Computed values

AlSiTe3 (P-31m), holes | HSE06 + SOC | peak relaxation-time-normalized power factor at room temperature: 18 ×10¹⁰ W/(m K² s) | peak relaxation-time-normalized power factor at 600 K: 43 ×10¹⁰ W/(m K² s) | peak relaxation-time-normalized power factor at 900 K: 61 ×10¹⁰ W/(m K² s)
AgBi2InS5 (Cmc21), holes | r2SCAN + SOC (remark: The undoped crystal's own electrons and holes change the coefficient by 10 μV/K or more up to 10¹⁸ per cm³ at 900 K, and the second set's often at heavier doping and lower temperature too. Those values hang on the gap, and on giving electrons and holes the same relaxation time. r2SCAN usually makes a gap too narrow. HSE06 gives these bands a gap of 1.51 eV) | S at carrier concentration 1e+18 cm⁻³ and T = 300 K: 552 uV/K | S at carrier concentration 1e+19 cm⁻³ and T = 300 K: 356 uV/K | S at carrier concentration 1e+20 cm⁻³ and T = 300 K: 177 uV/K | S at carrier concentration 1e+21 cm⁻³ and T = 300 K: 51 uV/K